{"formula": "NbSn2S6", "case": "neutral Nb vacancy in a sheet, 36-atom cell", "xc": "HSE", "density of states within about 0.4 eV of the Fermi level [states/eV per atom]": 0.309}
{"formula": "HfZrTiIn", "sg": "Pmmm", "xc": "optB88-vdW", "density of states within about 0.4 eV of the Fermi level [states/eV per atom]": 1.104}
{"formula": "Sr₂AgGa₄Ge₃", "sg": "C222", "xc": "GGA-PBEsol", "density of states within about 0.4 eV of the Fermi level [states/eV per atom]": 0.308}
{"formula": "ordered Ta₀.₃₇₅Nb₀.₆₂₅N", "sg": "P-6m2", "case": "carbon-for-nitrogen substitution (C(N)) (site 1 of 4), 4.17% C", "xc": "HSE", "density of states within about 0.4 eV of the Fermi level [states/eV per atom]": 0.170}
{"formula": "La₃Y₅S₈", "sg": "R-3m", "case": "neutral vacancy on the yttrium sublattice (V(Y)) (site 2 of 3), 32-atom cell", "xc": "GGA-PBEsol", "density of states within about 0.4 eV of the Fermi level [states/eV per atom]": 0.421}
{"formula": "Zr₆AgZn", "sg": "Pm-3", "xc": "BEEF-vdW", "density of states within about 0.4 eV of the Fermi level [states/eV per atom]": 1.122}
{"formula": "Ti₆PdSb", "sg": "Pm-3", "case": "nickel-for-palladium substitution (Ni(Pd)), 1 in 4", "xc": "MS0", "density of states within about 0.4 eV of the Fermi level [states/eV per atom]": 1.059}
{"formula": "Y₃CuAl₃Si₂", "sg": "P31m", "xc": "r²SCAN", "density of states within about 0.4 eV of the Fermi level [states/eV per atom]": 0.390}
{"formula": "ScIr₂Ga₄", "sg": "R-3m", "case": "tin-for-gallium substitution (Sn(Ga)) (10-fold site), 1 in 16", "xc": "GGA-PBEsol", "density of states within about 0.4 eV of the Fermi level [states/eV per atom]": 0.440}
{"formula": "AgAuCu12Ga2", "sg": "Imm2", "xc": "GGA-PBEsol", "density of states within about 0.4 eV of the Fermi level [states/eV per atom]": 0.281, "energy of mixing from AuCu6Ga and AgCu6Ga in the P-6m2 structure [meV/atom]": -0.045}
{"formula": "Cr₄FeIr₄", "sg": "Imm2", "xc": "r²SCAN", "density of states within about 0.4 eV of the Fermi level [states/eV per atom]": 1.175, "shear modulus (Hill average) [GPa]": 156.4, "Young's modulus (Hill average) [GPa]": 403.9, "Poisson's ratio (Hill average)": 0.291, "longitudinal speed of sound in a polycrystal [km/s]": 5.928, "transverse speed of sound in a polycrystal [km/s]": 3.218}
{"formula": "LaThPt₄Si₄", "sg": "C2/m", "case": "gallium-for-silicon substitution (Ga(Si)) (site 2 of 2), 1 in 12", "xc": "MS-PBEl", "density of states within about 0.4 eV of the Fermi level [states/eV per atom]": 0.492}
{"formula": "CaScGa", "sg": "P4/nmm", "case": "neutral nitrogen interstitial (Nᵢ), 24-atom cell", "xc": "vdW-DF-cx", "density of states within about 0.4 eV of the Fermi level [states/eV per atom]": 0.700}
{"formula": "La6GeP2Te3", "sg": "P-1", "case": "neutral Te vacancy (site 1 of 2), 36-atom cell", "xc": "LDA", "density of states within about 0.4 eV of the Fermi level [states/eV per atom]": 0.424}
{"formula": "ScNi6P4", "sg": "P-6m2", "case": "neutral H interstitial, 33-atom cell", "xc": "GGA-PBEsol", "density of states within about 0.4 eV of the Fermi level [states/eV per atom]": 0.505}
{"formula": "Ag4Al2Ga", "sg": "Pm", "xc": "HSE", "density of states within about 0.4 eV of the Fermi level [states/eV per atom]": 0.248, "energy of mixing from Ag4Al3 and Ag4Ga3 in the R3m structure [meV/atom]": 2.395}